crystal & case & method & remark & core-level Ir 4f7/2 binding energy (from the Fermi level, calibrated to one measured line) [eV] & core-level Ir 4f7/2 binding-energy shift (relative to the substrate's own line) [eV] \\
\hline
O-covered Ir(111) (0.25 ML, fcc sites, 2×2) & surface Ir atom (bonded to 9 Ir, and to C of the adsorbate; 1.0 Å below the adsorbate-free surface's top heavy atom) beside intact adsorbed CF2, coverage 0.98 per nm² & RPBE ΔSCF on r²SCAN+rVV10 geometries & its lab check passed, but had no case like this; at best metastable, as a reacted form is lower & 60.91 & 0.10 \\